Simulation summary

compound; space group; method; electric field gradient Vzz at Ni [×10²¹ V/m²]; ηQ(Ni); Ni quadrupolar coupling magnitude [MHz]; maximum nickel nuclear quadrupole resonance (NQR) frequency [MHz]
Rb₃NiF₇; P4/mbm; r2SCAN+U; -0.81; 0.51; 3.18; 1.65